{"compound": "Bi2AsTe2SI3", "space_group": "P3m1", "method": "HSE06 with spin-orbit coupling", "overall share of the conduction edge's spins on one axis in HSE06 [%]": 50, "valley splitting of the valence edge in HSE06 [meV]": 0.000, "excess of the least direct gap over the band gap with spin-orbit coupling in HSE06 [eV]": 0.01}
{"compound": "RaAu", "space_group": "Pm-3m", "system": "(321)-oriented surface", "method": "r2SCAN meta-GGA", "work function [eV]": 2.33}
{"compound": "Mg2Ti3O8", "space_group": "P-1", "system": "gap: G0W0, wavelength: 589, thickness: 500", "method": "r2SCAN meta-GGA", "calculated Kane energy of the transition across the least direct gap [eV]": 0.10}
{"compound": "YSbSe3", "space_group": "Pnma", "system": "(100) surface", "method": "r2SCAN meta-GGA", "ionization energy [eV]": 5.73}
{"compound": "Sb4B3N3Te3", "space_group": "P3", "method": "HSE06 hybrid DFT", "remark": "without spin-orbit coupling", "calculated band gap [eV]": 0.33}
{"compound": "CaLaAgS3", "space_group": "Pnma", "system": "(012)-oriented surface", "method": "r2SCAN meta-GGA", "surface energy [J/m2]": 0.71}
{"compound": "Ta5CN4", "space_group": "P-6m2", "method": "r2SCAN meta-GGA", "spin polarisation of the current, negative for the minority spin [%]": 0.00, "lowest plasma frequency of any direction [eV]": 0.91, "highest plasma frequency of any direction [eV]": 4.04, "resistivity times mean free path [10⁻¹⁶ Ω m²]": 21.2, "resistivity times mean free path, along the best axis [10⁻¹⁶ Ω m²]": 14.4, "resistivity times mean free path, along the worst axis [10⁻¹⁶ Ω m²]": 316.9}
{"compound": "ZrTiO4", "space_group": "Pc", "method": "r2SCAN+rVV10", "change of the mean refractive index with pressure [10⁻³ per GPa]": 0.38, "largest stress-optic coefficient [per TPa]": 7.78, "largest acousto-optic figure of merit for longitudinal sound [10⁻¹⁵ s³/kg]": 1.09, "largest Brillouin figure n⁷p²/ρv [10⁻⁹ m² s/kg]": 154}